1. Ca2 O1 Se1 (No. 47): r²SCAN mass density 3.60 g cm⁻³, decomposition energy (negative if stable) 109 meV atom⁻¹, cohesive energy of the solid 5.05 eV/atom
2. Ca3 Ir1 O5 (No. 2): r2SCAN+rVV10 mass density 5.60 g cm⁻³, decomposition energy (negative if stable) 68 meV atom⁻¹, cohesive energy of the solid 5.64 eV/atom
3. Bi5 Ge2 (No. 53): r2SCAN+rVV10 mass density 8.62 g cm⁻³, decomposition energy (negative if stable) 49 meV atom⁻¹, cohesive energy of the solid 2.93 eV/atom, DOS at EF 0.09 per eV per atom
4. C1 Ca1 O3 (No. 20): r²SCAN mass density 3.30 g cm⁻³, decomposition energy (negative if stable) 299 meV atom⁻¹, cohesive energy of the solid 5.78 eV/atom [observed: C1 Ca1 O3 (R-3c): cohesive energy = 2850 kJ/mol (standard enthalpy of atomization); C1 Ca1 O3 (phase not stated): density = 2700 kg/m³ (biological mineral)]
5. Ru2WO7 (P21): r2SCAN+rVV10 mass density 7.58 g cm⁻³, cohesive energy of the solid 5.80 eV/atom
6. Na1 O5 Pb3 Pm1 (No. 2): r²SCAN mass density 7.24 g cm⁻³, decomposition energy (negative if stable) 10 meV atom⁻¹
7. Ba1 Cu1 Ga1 P2 (No. 62): r²SCAN mass density 5.41 g cm⁻³, decomposition energy (negative if stable) 11 meV atom⁻¹, cohesive energy of the solid 3.85 eV/atom, DOS at EF 0.11 per eV per atom
8. Mn2 O6 Rh1 (No. 162): r²SCAN mass density 6.06 g cm⁻³, cohesive energy of the solid 4.82 eV/atom, DOS at EF 0.242 per eV per atom
9. Mo8 O12 Sr1 (No. 128): r²SCAN mass density 6.65 g cm⁻³, decomposition energy (negative if stable) 26 meV atom⁻¹, cohesive energy of the solid 5.88 eV/atom, DOS at EF 0.34 per eV per atom
10. Bi2CoSnO6 (P-1): r2SCAN+U+rVV10 mass density 7.81 g cm⁻³
11. AgZn2F6 (P42/mnm): r²SCAN mass density 5.22 g cm⁻³, decomposition energy (negative if stable) 38 meV atom⁻¹, cohesive energy of the solid 3.36 eV/atom
12. Ni2 S2 Te1 (No. 187): r2SCAN+rVV10 mass density 6.03 g cm⁻³, decomposition energy (negative if stable) 129 meV atom⁻¹, cohesive energy of the solid 3.99 eV/atom, DOS at EF 0.49 per eV per atom